First-principles data

Crystal	Symmetry	Case	Theory	Longest center-to-vertex distance in the Cu coordination polyhedron [Å]	Mean transverse strain ε<sub>trans</sub> [%]
CoAg<sub>2</sub>Cu	Ama2, No. 40	ε_[010] = -1%, uniaxial	PBEsol	2.966	0.369